DFT results

Pd5Au2Sn (space group I4/mmm, #139) by r2SCAN => Pd 4d contribution to N(E_F) in states per eV per Pd atom 0.14, Au 5d contribution to N(E_F) in states per eV per Au atom 0.073, Sn 5s contribution to N(E_F) in states per eV per Sn atom 0.077, Sn 5p contribution to N(E_F) in states per eV per Sn atom 0.17